1. rhombohedral Ba-Pt-Cu compound Ba2PtCu (space group R3m), -2.25% biaxial strain in the (0001) plane, other dimensions held: HSE06 calculated band gap 0.00 eV
2. cubic W-Ga compound W3Ga (space group Pm-3n): r2SCAN density 16.79 g/cm³, mean distance to the nearest neighbour 2.559 Å, lattice constant a 4.972 Å, mean distance from the W site to its 14 nearest neighbours 2.889 Å
3. triclinic C10H6Cl2N2S2 (space group P-1), at 3 GPa: HSE06+D3 calculated smallest direct gap 3.236 eV, hole mass (harmonic mean over directions) 3.666 m_e
4. C7H5IO2 (space group P21): rVV10 calculated band gap 2.14 eV